DFT results

intermetallic Mg5Hf3(110) surface in #123, slab thickness = 8.8 Å; DFT (PBEsol); density of states within about 0.2 eV of the Fermi energy 0.891 states/eV per atom
intermetallic Pt5Cu in #12; MACE-MPA-0 (machine-learned potential); lowest q = 0 optical phonon frequency ν_opt (minus sign if imaginary) 74.86 cm^-1
Au3Ag7In2 in P2/m, Zn substituting for In, 1 in 4; r2SCAN meta-GGA; density of states within about 0.4 eV of the Fermi energy 0.274 states/eV per atom
strontium calcium mercury phosphide (SrCaHgP2) in #36; HSE06 hybrid DFT; calculated maximum gap around the Fermi energy 1.172 eV; calculated energy separation between the highest filled and lowest empty states 1.172 eV